Task: estimate the PBEsol ΔSCF on r2SCAN+rVV10 geometries result for a Cl atom (bonded to Ti; one of 3 alike) of intact adsorbed TiCl4 on fluorinated monoclinic HfO2(-111) surface (18.3 F/nm²) (adsorbate coverage of 0.76 per nm²) (remark: its lab check passed, but had no case like this; the surface is metastable, as it has a lower form; partly dissociated, with a bond stretched by over 18%; a bond of the surface opens).
Answer: Cl 2p3/2 core ionization energy (relative to the vacuum level of the surface with no adsorbate, calibrated using one experimental peak) 204.96 eV

Task: estimate the PBEsol ΔSCF on HSE06 geometries result for an added Cl atom (bonded to 1 Ge at 2.22 Å and 1 Hf at 3.03 Å with an angle of 125°; 1.2 Å into the amorphous HfO2 from the interface) at a Ge dangling bond (backed by three Ge) with added Cl (charge 0; 0.2 Å into the amorphous HfO2 from the interface) in a stack of HfO2 film on the Ge(001) substrate (remark: atoms' shifts narrowly missed their lab check; one small model of the interface; includes a wider rearrangement of the stack).
Answer: Ge-VBM-referenced Cl 2p3/2 binding energy Eb with single-line calibration to experiment 199.03 eV

Task: estimate the HSE06 ΔSCF on r2SCAN+rVV10 geometries result for a Cl atom (bonded to Mo, and to Y of the surface; Cl-Mo 2.67 Å, Cl-surface Y 2.77 Å) of intact adsorbed MoO2Cl2 on uncovered (111) face of Y2O3 in its bixbyite form (adsorbate coverage of 0.52 per nm²) (remark: its lab check passed, but had no case like this; partly dissociated, with a bond stretched by over 18%; at best metastable, as a reacted form is lower).
Answer: Cl 2p3/2 core ionization energy (relative to the vacuum level of the surface with no adsorbate, calibrated using one experimental peak) 203.49 eV

Task: estimate the HSE06 ΔSCF on r2SCAN+rVV10 geometries result for a Cl atom (in Cl4Ta; bonded to Ta; one of 2 alike) of reacted TaCl5 (split into Cl4Ta (on In and O) and Cl (on In)) on uncovered (111) face of In2O3 in its bixbyite form (adsorbate coverage of 0.56 per nm²) (remark: its lab check passed, but had no case like this; other products may be lower).
Answer: Cl 2p3/2 core ionization energy (relative to the vacuum level of the surface with no adsorbate, calibrated using one experimental peak) 203.84 eV

Task: estimate the PBEsol ΔSCF on r2SCAN+rVV10 geometries result for a Cl atom (in Cl3Si; bonded to Si, and to Ti of the surface; one of 2 alike) of the adsorbed product of the step SiCl3* → SiCl2* + Cl* (earlier: Si2Cl6 dissociates at its bond to SiCl3; SiCl3 = trichlorosilyl) on clean TiN(100) surface (adsorbate coverage of 0.86 per nm²) (remark: its lab check passed, but had no case like this; the program warned about the relaxation's electronic state; the product may have lower forms).
Answer: Cl 2p3/2 BE (vs. EF, one-point calibration to experiment) 199.68 eV

Q: What does HSE06 ΔSCF on r2SCAN+rVV10 geometries give for a Cl atom (in Cl4Ta; bonded to Ta; one of 4 alike) of the adsorbed product of the step N-H* + TaCl5 → N-TaCl4* + HCl on β-Si3N4 (0001) facet functionalized with NH2 at 6.0/nm² and NH at 6.0/nm² (adsorbate coverage of 0.67 per nm²) (remark: its lab check passed, but had no case like this; the product may have lower forms)?
A: The Cl 2p3/2 core ionization energy (relative to the vacuum level of the surface with no adsorbate, calibrated using one experimental peak) is 202.40 eV.

Q: What does PBEsol ΔSCF on r2SCAN+rVV10 geometries give for a Cl atom (bonded to Si, and to Ti of the surface) of intact adsorbed SiH2Cl2 on hydroxylated anatase TiO2(001) surface (4.7 terminal OH/nm²) (adsorbate coverage of 0.78 per nm²) (remark: its lab check passed, but had no case like this; the real surface's full reconstruction is left out; partly dissociated, with a bond stretched by over 18%)?
A: The Cl 2p3/2 core ionization energy (relative to the vacuum level of the surface with no adsorbate, calibrated using one experimental peak) is 204.15 eV.

Task: estimate the PBEsol ΔSCF on r2SCAN+rVV10 geometries result for a Cl atom (in Cl2Ga; bonded to Ga) of the adsorbed product of the step O-H* + GaCl3 → O-GaCl2* + HCl on hydroxylated w-ZnO(0001) with a bridging OH coverage of 5.6 nm⁻² (adsorbate coverage of 0.92 per nm²) (remark: its lab check passed, but had no case like this; the slab has an unscreened polarization field; the slab's own field lowers the top's lines by roughly 0.2 eV against the substrate's; the product may have lower forms).
Answer: Cl 2p3/2 core ionization energy (relative to the vacuum level of the surface with no adsorbate, calibrated using one experimental peak) 202.43 eV

Task: estimate the HSE06 ΔSCF on r2SCAN+rVV10 geometries result for a Cl atom (in Cl4Si2; bonded to Si; accepting an H bond from O; one of 3 alike) of the adsorbed product of the step O-H* + O-Si(SiCl3)Cl2* → (O)2Si(SiCl3)Cl* + HCl (earlier: Si2Cl6 binds at O-H and loses Cl as HCl; SiCl3 = trichlorosilyl) on hydroxylated α-Al2O3(0001) termination with 15.3 μ-OH/nm² (adsorbate coverage of 0.73 per nm²) (remark: its lab check passed, but had no case like this; the product may have lower forms).
Answer: Cl 2p3/2 core ionization energy (relative to the vacuum level of the surface with no adsorbate, calibrated using one experimental peak) 204.37 eV

Q: What does HSE06 ΔSCF on r2SCAN+rVV10 geometries give for a Cl atom (in Cl3Si; bonded to Si) of the adsorbed product of the step SiCl3* → SiCl2* + Cl* (earlier: Si2Cl6 dissociates at its bond to SiCl3; SiCl3 = trichlorosilyl) on clean monoclinic ZrO2(-111) surface (adsorbate coverage of 0.75 per nm²) (remark: its lab check passed, but had no case like this; the product may have lower forms)?
A: The Cl 2p3/2 core ionization energy (relative to the vacuum level of the surface with no adsorbate, calibrated using one experimental peak) is 203.81 eV.

Q: What does r2SCAN ΔSCF on r2SCAN+rVV10 geometries give for a Cl atom (bonded to W, and to Ru of the surface; one of 2 alike) of intact adsorbed WCl5 on Ru(0001) surface with a 1/4 ML p(2×2) oxygen adlayer in hcp hollow sites (adsorbate coverage of 0.99 per nm²) (remark: its lab check passed, but had no case like this)?
A: The Cl 2p3/2 BE (vs. EF, one-point calibration to experiment) is 198.42 eV.

Task: estimate the HSE06 ΔSCF on r2SCAN+rVV10 geometries result for a Cl atom (in Cl3In; bonded to In; one of 2 alike) of reacted InCl3 (inserted into a surface Ge-Si bond) on H-terminated Si0.5Ge0.5(100)-(2×1) (one H per dimer atom) (adsorbate coverage of 0.82 per nm²) (remark: its lab check passed, but had no case like this; one random arrangement of the alloy; other products may be lower).
Answer: Cl 2p3/2 core ionization energy (relative to the vacuum level of the surface with no adsorbate, calibrated using one experimental peak) 202.68 eV

Task: estimate the HSE06 ΔSCF on r2SCAN+rVV10 geometries result for a surface Cl atom (bonded to Al of the adsorbate; 0.9 Å above the adsorbate-free surface's top heavy atom) beside reacted Al(NMe2)3 (turned into C6H18AlClN3 (with Cl from the slab, on Si)) on silicon (100) surface in the 2×1 reconstruction with one chlorine atom bonded to each dimer atom (adsorbate coverage of 0.85 per nm²) (remark: its lab check passed, but had no case like this; other products may be lower).
Answer: Cl 2p3/2 core ionization energy (relative to the vacuum level of the surface with no adsorbate, calibrated using one experimental peak) 203.50 eV

Task: estimate the PBEsol ΔSCF on r2SCAN+rVV10 geometries result for a Cl atom (bonded to 3 Ir of the surface) of the adsorbed product of the step MoCl5 → MoCl4* + Cl* on adsorbate-free Ir(111) (adsorbate coverage of 0.98 per nm²) (remark: its lab check passed, but had no case like this; the product may have lower forms).
Answer: Cl 2p3/2 BE (vs. EF, one-point calibration to experiment) 198.81 eV

Task: estimate the r2SCAN ΔSCF on r2SCAN+rVV10 geometries result for a Cl atom (bonded to Si, and to Rh of the surface; one of 2 alike) of intact adsorbed SiMeCl3 on adsorbate-free Rh(111) (adsorbate coverage of 1.01 per nm²) (remark: its lab check passed, but had no case like this; at best metastable, as a reacted form is lower).
Answer: Cl 2p3/2 BE (vs. EF, one-point calibration to experiment) 200.24 eV

Task: estimate the r2SCAN ΔSCF on r2SCAN+rVV10 geometries result for a Cl atom (in ClMoO2; bonded to Mo) of the adsorbed product of the step MoO2Cl2 → MoO2Cl* + Cl* on adsorbate-free Ag(111) (adsorbate coverage of 0.87 per nm²) (remark: its lab check passed, but had no case like this; the product may have lower forms).
Answer: Cl 2p3/2 BE (vs. EF, one-point calibration to experiment) 198.54 eV

Q: What does PBEsol ΔSCF on r2SCAN+rVV10 geometries give for a Cl atom (bonded to W, and to Si of the surface; one of 2 alike) of intact adsorbed WCl5 on clean (010) face of orthorhombic NiSi (Pnma, shortest axis b) (adsorbate coverage of 0.89 per nm²) (remark: its lab check passed, but had no case like this; the thin slab distorts; the surface is metastable, as it has a lower form; at best metastable, as a reacted form is lower)?
A: The Cl 2p3/2 BE (vs. EF, one-point calibration to experiment) is 199.17 eV.

Q: What does HSE06 ΔSCF on r2SCAN+rVV10 geometries give for a Cl atom (in Cl3Zr; bonded to Zr, and to La of the surface; accepting 2 H bonds from O; one of 2 alike) of the adsorbed product of the step O-H* + ZrCl4 → O-ZrCl3* + HCl on hydroxyl-covered hexagonal La2O3(0001) bearing 10.0 OH groups per square nanometer (adsorbate coverage of 0.83 per nm²) (remark: its lab check passed, but had no case like this; one of several forms of this termination; the surface is metastable, as it has a lower form; the product may have lower forms; a little less sure, as it converged slowly)?
A: The Cl 2p3/2 core ionization energy (relative to the vacuum level of the surface with no adsorbate, calibrated using one experimental peak) is 202.27 eV.

Q: What does PBEsol ΔSCF on r2SCAN+rVV10 geometries give for a Cl atom (bonded to Al; accepting an H bond from O) of intact adsorbed AlMe2Cl on low quartz SiO2(10-10) with 7.6 vicinal hydroxyls per nm² (adsorbate coverage of 0.76 per nm²) (remark: its lab check passed, but had no case like this)?
A: The Cl 2p3/2 core ionization energy (relative to the vacuum level of the surface with no adsorbate, calibrated using one experimental peak) is 204.40 eV.

Task: estimate the HSE06 ΔSCF on r2SCAN+rVV10 geometries result for a Cl atom (in Cl4Hf; bonded to Hf; Cl-Hf 2.34 Å; one of 2 alike) of reacted HfCl4 (turned into Cl4H2HfS (with H2S from the slab, on S and Zn)) on zinc-blende ZnS(110) with one H2S per top-layer Zn, one third dissociated to SH + H (adsorbate coverage of 0.82 per nm²) (remark: its lab check passed, but had no case like this; the surface is metastable, as it has a lower form; other products may be lower).
Answer: Cl 2p3/2 core ionization energy (relative to the vacuum level of the surface with no adsorbate, calibrated using one experimental peak) 203.61 eV

Q: What does PBEsol ΔSCF on r2SCAN+rVV10 geometries give for a Cl atom (bonded to Si, and to Ga of the surface; Cl-Si 2.48 Å, Cl-surface Ga 2.31 Å) of intact adsorbed Si2Cl6 on clean GaN(10-10) surface (adsorbate coverage of 1.01 per nm²) (remark: its lab check passed, but had no case like this; partly dissociated, with a bond stretched by over 18%; at best metastable, as a reacted form is lower)?
A: The Cl 2p3/2 core ionization energy (relative to the vacuum level of the surface with no adsorbate, calibrated using one experimental peak) is 204.06 eV.

Q: What does RPBE ΔSCF on r2SCAN+rVV10 geometries give for a Cl atom (in Cl3Ta; bonded to Ta; accepting an H bond from N; Cl-Ta 2.51 Å) of the adsorbed product of the step N-TaCl4* + H → N-TaCl3* + HCl (earlier: TaCl5 binds at N-H and loses Cl as HCl) on θ-TaN(0001), with a full layer of NH in the places of the next N (adsorbate coverage of 1.12 per nm²) (remark: its lab check passed, but had no case like this; an idealized termination; the program warned about the relaxation's electronic state; the slab is probably too thin, so it may be 0.4 eV off; the product may have lower forms)?
A: The Cl 2p3/2 BE (vs. EF, one-point calibration to experiment) is 197.48 eV.

Task: estimate the r2SCAN ΔSCF on r2SCAN+rVV10 geometries result for a Cl atom (bonded to Ta, and to Al of the surface; Cl-Ta 2.50 Å, Cl-surface Al 2.32 Å; one of 2 alike) of intact adsorbed TaCl5 on adsorbate-free Al(111) (adsorbate coverage of 0.91 per nm²) (remark: its lab check passed, but had no case like this).
Answer: Cl 2p3/2 BE (vs. EF, one-point calibration to experiment) 199.05 eV

Task: estimate the r2SCAN ΔSCF on r2SCAN+rVV10 geometries result for a Cl atom (bonded to Cu of the surface) of reacted SiCl4 (split into Cl3Si (on Cu and O) and Cl (on Cu)) on clean Cu2O(111) surface (adsorbate coverage of 0.81 per nm²) (remark: its lab check passed, but had no case like this; another termination may be more stable; the surface is metastable, as it has a lower form; includes a rearrangement of the slab; other products may be lower).
Answer: Cl 2p3/2 core ionization energy (relative to the vacuum level of the surface with no adsorbate, calibrated using one experimental peak) 203.09 eV

Task: estimate the r2SCAN ΔSCF on r2SCAN+rVV10 geometries result for a Cl atom (bonded to Mo, and to Si of the surface; one of 2 alike) of intact adsorbed MoCl5 on clean Si-Co-Si trilayer-terminated CoSi2(111) (adsorbate coverage of 0.91 per nm²) (remark: its lab check passed, but had no case like this; at best metastable, as a reacted form is lower).
Answer: Cl 2p3/2 BE (vs. EF, one-point calibration to experiment) 198.93 eV

Q: What does HSE06 ΔSCF on r2SCAN+rVV10 geometries give for a Cl atom (in CH3AlCl; bonded to Al; accepting an H bond from O) of the adsorbed product of the step O-H* + AlMe2Cl → O-AlMeCl* + CH4 on amorphous Ta2O5 with a surface OH density of 4.7 nm⁻² (adsorbate coverage of 0.79 per nm²) (remark: its lab check passed, but had no case like this; one small patch, and a learned potential made the glass; the surface is metastable, as it has a lower form; the product may have lower forms)?
A: The Cl 2p3/2 core ionization energy (relative to the vacuum level of the surface with no adsorbate, calibrated using one experimental peak) is 203.07 eV.

Task: estimate the HSE06 ΔSCF on r2SCAN+rVV10 geometries result for a Cl atom (in Cl4Ta; bonded to Ta, and to Ga of the surface; Cl-Ta 2.71 Å, Cl-surface Ga 2.26 Å) of reacted TaCl5 (split into Cl4Ta (on Ga and O) and Cl (on Ga)) on bare β-Ga2O3 (010) surface (adsorbate coverage of 0.73 per nm²) (remark: its lab check passed, but had no case like this; the surface is metastable, as it has a lower form; other products may be lower).
Answer: Cl 2p3/2 core ionization energy (relative to the vacuum level of the surface with no adsorbate, calibrated using one experimental peak) 204.95 eV

Task: estimate the HSE06 ΔSCF on r2SCAN+rVV10 geometries result for a Cl atom (bonded to Si; accepting an H bond from N; one of 2 alike) of intact adsorbed SiH2Cl2 on AlN(10-10), with one OH on each top Al and one H on each top N (coverage 1.08 per nm²) (remark: its lab check passed, but had no case like this; the surface is metastable, as it has a lower form).
Answer: Cl 2p3/2 core ionization energy (relative to the vacuum level of the surface with no adsorbate, calibrated using one experimental peak) 203.12 eV

Task: estimate the PBEsol ΔSCF on HSE06 geometries result for an added Cl atom (bonded to 1 Zr at 2.40 Å and 2 Hf at 2.52 to 2.83 Å; 0.6 Å into the orthorhombic Hf0.5Zr0.5O2 from the interface) at an O vacancy with added Cl (charge +1; 0.6 Å into the orthorhombic Hf0.5Zr0.5O2 from the interface) in a stack of o-phase Hf0.5Zr0.5O2(100) on an amorphous SiO2 layer (remark: atoms' shifts narrowly missed their lab check; one small model of the interface; the alloy is an ordered stand-in).
Answer: core-level Cl 2p3/2 binding energy (from the valence band maximum of orthorhombic Hf0.5Zr0.5O2, calibrated to one measured line) 197.59 eV

Q: What does RPBE ΔSCF on r2SCAN+rVV10 geometries give for a Cl atom (bonded to Ti of the surface) of reacted SiMe2Cl2 (split into C2H6ClSi (on Si and Ti) and Cl (on Ti)) on clean C54-TiSi2(001) (adsorbate coverage of 0.64 per nm²) (remark: its lab check passed, but had no case like this; the thin slab distorts; the surface is metastable, as it has a lower form; other products may be lower)?
A: The Cl 2p3/2 BE (vs. EF, one-point calibration to experiment) is 198.16 eV.

Q: What does r2SCAN ΔSCF on r2SCAN+rVV10 geometries give for a Cl atom (bonded to 3 Pt of the surface) of the adsorbed product of the step MoOCl4 → MoOCl3* + Cl* on bare Pt(111) (coverage 0.94 per nm²) (remark: its lab check passed, but had no case like this; the program warned about the relaxation's electronic state; the product may have lower forms)?
A: The Cl 2p3/2 BE (vs. EF, one-point calibration to experiment) is 198.49 eV.